r2SCAN predicts that the (20-21) surface of Hf3Cu4Si2 (space group P-62m) has a vacuum work function of 4.15 eV.
r2SCAN gives Mo3Si4(112) (space group I4/mmm) a vacuum work function of 4.14 eV.
r2SCAN predicts that Al2NiMn(102) (space group P4/mmm) has a DFT-r2SCAN adsorption energy of atomic fluorine of -1.585 eV.
RPBE gives Ga8RhY2 (space group P4/mmm) (remark: −0.18 eV on another face) an Ead of N using RPBE of 0.03 eV.